indium gallium arsenide In$_{5}$Ga$_{2}$As$_{7}$ [R3m] | PET-OMAD-S (machine-learned potential) | bulk elastic modulus 54 GPa
LaY2F3At6 [Cm] | HSE06+D3(BJ) | bulk elastic modulus 34 GPa
MgNbOsGa [F-43m] | DFT (PBEsol) | bulk elastic modulus 183 GPa
intermetallic Mo$_{2}$RuAl$_{9}$ [P312] | DFT (PBEsol) | bulk elastic modulus 143 GPa
intermetallic MgTiRuIr [F$\bar{4}$3m] | DFT (r2SCAN) | bulk elastic modulus 200 GPa
Li$_{2}$Tl$_{2}$STe$_{2}$Se [C2] | MACE-MPA-0+D3(BJ) (machine-learned potential) | bulk elastic modulus 31 GPa
Cu$_{4}$S$_{3}$O [I$\bar{4}$2m] | MACE-MPA-0 (machine-learned potential) | bulk elastic modulus 69 GPa
Ta5Mo [P4/mmm] | DFT (PBEsol) | bulk elastic modulus 217 GPa
In4AlAs4Sb [R3m] | PET-OMat-S (machine-learned potential) | bulk elastic modulus 47 GPa
Zn2Mg2SeTe3 [R3m] | hybrid DFT (HSE06) | bulk elastic modulus 44 GPa
MoOBr2I2 [C2/m] | vdW-DF-cx | bulk elastic modulus 28 GPa
Cd2Nb2S7 [C2/m] | PET-OMat-S (machine-learned potential) | bulk elastic modulus 29 GPa
LiTlSSe [Cc] | DFT (PBEsol) | bulk elastic modulus 33 GPa
Cu$_{2}$CdSiSTeSe$_{2}$ [Cm] | DFT (PBEsol) | bulk elastic modulus 69 GPa
LuSbO$_{4}$ [I4$_{1}$/a] | HISS (remark: doubtful: the cell is unstable against strain in DFT) | bulk elastic modulus 161 GPa
B$_{2}$PBi [R3m] | PET-OMAD-S (machine-learned potential) | bulk elastic modulus 116 GPa